Computed values

- niobium (space group Im-3m): SCAN Debye temperature 152 K; vs measured: Debye temperature = 275 K (low-temperature value)